HSE06 hybrid DFT predicts that TlMg7RhSn15O40 [No. 6] has a net spin moment of 0.0 μ_B/atom.
DFT (PBEsol) predicts that Pd5RhTe4 [No. 5] has a net spin moment of 0.0 μ_B/atom.